According to PET-OMat-S (machine-learned potential), Ta4Rh3Au5 in Cm has a speed of sound (shear waves, polycrystal) of 1.716 km/s and a θ_D from elastic constants of 225.6 K.
According to SevenNet-l3i5 (machine-learned potential), BeZnGe2As4 in I-4 has an atomic volume of 21.9 A^3/atom.
At the SCAN level, Mg2ZnAs2 in P3m1 (-0.75% (0001) biaxial strain) shows a theoretical electronic band gap of 0.92 eV.
At the r2SCAN level, CaSn4S5 in Immm shows an atomic volume of 24.4 A^3/atom.